First-principles data

With PBE, we obtain for H substituting for O (H_O) in calcium selenate in I4₁/a (1 out of 16) a M_tot per cell of 1 Bohr magnetons and a maximum site-projected spin moment of 0.572 Bohr magnetons.
Calculations on a neutral Te vacancy in Ba2OTe in C2/m (under +0.75% of biaxial strain in the (11-20) plane (on the ordered crystal's own axes), 36-atom cell) with PBE+D3(BJ) yield a M_tot per cell of 0.008 Bohr magnetons and a maximum site-projected spin moment of 0.001 Bohr magnetons.
Calculations on N substituting for O (N_O) in rutile titanium dioxide in P4₂/mnm (-1.2% biaxial strain in the (001) plane, 1/16 doping) with PBEsol yield a M_tot per cell of 1 Bohr magnetons.
With PBE, we obtain for Sn substituting for Sb in a sheet of BiSbSeTe2 (1 in 4) (remark: doubtful: the moment doesn't fit the electron count, so bands are partly filled on this k-mesh) a M_tot per cell of 0.707 Bohr magnetons and a maximum site-projected spin moment of 0.111 Bohr magnetons.
With PBEsol, we obtain for a neutral Pd-on-Na antisite (Pd_Na) in Na₂PdC₂ in P3̄m1 (30-atom supercell, -2% in-plane biaxial strain, (0001)-oriented in the ordered crystal's frame) (remark: doubtful) a M_tot per cell of 1 Bohr magnetons.
With r²SCAN+rVV10, we obtain for a neutral W-on-S antisite (W_S) (site 2 of 6) in W₂MoS₆ in Cm (36 atoms/cell) a M_tot per cell of 2 Bohr magnetons and a maximum site-projected spin moment of 1.326 Bohr magnetons.
With PBEsol, we obtain for a neutral Ga-on-Sb antisite (site 1 of 6) in Ga2AlSb3 in P3m1 (36-atom cell) (remark: doubtful: the moment doesn't fit the electron count, so bands are partly filled on this k-mesh) a M_tot per cell of 0.588 Bohr magnetons and a maximum site-projected spin moment of 0.035 Bohr magnetons.
Calculations on Ag substituting for Mg (Ag_Mg) (site 2 of 2) in magnesium sulfide in P6₃mc (1 out of 16) with PBE (remark: doubtful: the moment doesn't fit the electron count, so bands are partly filled on this k-mesh) yield a M_tot per cell of 0.846 Bohr magnetons and a maximum site-projected spin moment of 0.198 Bohr magnetons.
Calculations on a neutral F-site vacancy (V_F) in fluorite calcium fluoride (48 atoms/cell) with PBEsol yield a M_tot per cell of 1 Bohr magnetons and a maximum site-projected spin moment of 0.043 Bohr magnetons.
With PBE0, we obtain for a neutral Nb vacancy in RbNbSe3 in Pm (30-atom cell) (remark: doubtful) a M_tot per cell of 0.000 Bohr magnetons and a maximum site-projected spin moment of 0.000 Bohr magnetons.
With PBEsol, we obtain for Cl substituting for S (Cl_S) (site 2 of 2) in Cd₅S₂SeTe₂ in Cm (1 out of 6) (remark: doubtful: the moment doesn't fit the electron count, so bands are partly filled on this k-mesh) a M_tot per cell of 0.539 Bohr magnetons and a maximum site-projected spin moment of 0.028 Bohr magnetons.
With r²SCAN+D3(BJ), we obtain for a neutral As-site vacancy (V_As) in chalcopyrite BeSiAs₂ (32 atoms/cell) a M_tot per cell of 0.999 Bohr magnetons and a maximum site-projected spin moment of 0.136 Bohr magnetons.
With PBE, we obtain for a neutral P-site vacancy (V_P) in SrIn₂P₂ in P6₃/mmc (30 atoms/cell) (remark: doubtful) a M_tot per cell of 0.333 Bohr magnetons and a maximum site-projected spin moment of 0.018 Bohr magnetons.
With r2SCAN, we obtain for K substituting for Ba (K_Ba) (9-fold site) in Ba₄Ti₂PtO₁₀ in Cmce (1 out of 8) (remark: doubtful) a M_tot per cell of 1 Bohr magnetons.
Calculations on Sb substituting for S (site 3 of 4) in ZrSn3S8 in C2/m (12.5% Sb) with HSE06 (remark: doubtful) yield a M_tot per cell of 0.000 Bohr magnetons and a maximum site-projected spin moment of 0.000 Bohr magnetons.
With LDA, we obtain for neutral interstitial Bi (Biᵢ) in Bi₄O₄Cl₃Br in Amm2 (24 atoms/cell) a M_tot per cell of 0.999 Bohr magnetons and a maximum site-projected spin moment of 0.501 Bohr magnetons.